Q: What does GGA-PBEsol give for ordered Sc<sub>0.8</sub>In<sub>0.2</sub>N (I4/m, #87) (remark: without LO-TO splitting)?
A: The top optical phonon is 549 cm-1.

Task: estimate the SevenNet-0 (machine-learned potential) result for YHfCu<sub>2</sub> (P4/mmm, #123) (remark: without LO-TO splitting).
Answer: top optical phonon 147 cm-1

Task: estimate the SevenNet-l3i5+D3(BJ) (machine-learned potential) result for In<sub>6</sub>NP<sub>4</sub>As (R3, #146) (+1% (0001) biaxial strain) (remark: without LO-TO splitting).
Answer: top optical phonon 384 cm-1

Task: estimate the r2SCAN meta-GGA result for NaInBr<sub>4</sub> (I-4, #82) (remark: without LO-TO splitting).
Answer: top optical phonon 230 cm-1

Q: What does GGA-PBEsol give for MgRu<sub>2</sub>Ge<sub>2</sub> (I4/mmm, #139) (remark: without LO-TO splitting)?
A: The top optical phonon is 293 cm-1.

Q: What does GGA-PBEsol give for NiRu<sub>3</sub>Co<sub>4</sub> (C222, #21) (remark: without LO-TO splitting)?
A: The top optical phonon is 270 cm-1.

Q: What does PET-OMAD-S (machine-learned potential) give for KRbBi2S4 (C2) (remark: without LO-TO splitting)?
A: The top optical phonon is 274 cm-1.

Task: estimate the GGA-PBEsol result for Sc2IrCu (Fm-3m) (remark: without LO-TO splitting).
Answer: top optical phonon 268 cm-1

Q: What does HSEsol+SOC give for PbHOBr (P6<sub>3</sub>mc, #186) (remark: without LO-TO splitting)?
A: The top optical phonon is 3735 cm-1.

Task: estimate the GGA-PBEsol result for L12 TiPt<sub>3</sub> (-2% strain applied along the [111] axis) (remark: without LO-TO splitting).
Answer: top optical phonon 194 cm-1

Task: estimate the PET-OMat-S (machine-learned potential) result for Cd<sub>2</sub>HgSnS<sub>4</sub> (Pmm2, #25) (remark: without LO-TO splitting).
Answer: top optical phonon 258 cm-1

Task: estimate the GGA-PBEsol result for BeZn<sub>2</sub>CdSeTe<sub>3</sub> (Pm, #6) (under an applied pressure of 4 GPa) (remark: without LO-TO splitting).
Answer: top optical phonon 505 cm-1